Computed values

According to r²SCAN + T-matrix and Boltzmann transport, H on C's site in 3C-SiC in F-43m (neutral, 1 unpaired electron, H relaxed off the site, 1e20 defects/cm³) (remark: this method missed its lab check; leaves out scattering by the defect's spin or reorientation) has an average phonon-defect scattering rate at 2 THz of 0.88 ns⁻¹, an average phonon-defect scattering rate at 3 THz of 6.4 ns⁻¹, an average phonon-defect scattering rate at 4 THz of 48 ns⁻¹, an average phonon-defect scattering rate at 6 THz of 240 ns⁻¹, an average phonon-defect scattering rate at 8 THz of 180 ns⁻¹ and an average phonon-defect scattering rate at 12 THz of 120 ns⁻¹.
According to r²SCAN + T-matrix and Boltzmann transport, P on Ga's site in alpha-Ga2O3 in R-3c (charge +2, no free-carrier scattering, 1e20 defects/cm³) (remark: this method missed its lab check on dopants that give free carriers; the defect's scattering is probably a little low) has an average phonon-defect scattering rate at 1.5 THz of 0.80 ns⁻¹, an average phonon-defect scattering rate at 2 THz of 3.3 ns⁻¹, an average phonon-defect scattering rate at 3 THz of 38 ns⁻¹, an average phonon-defect scattering rate at 4 THz of 75 ns⁻¹, an average phonon-defect scattering rate at 6 THz of 82 ns⁻¹ and an average phonon-defect scattering rate at 8 THz of 110 ns⁻¹.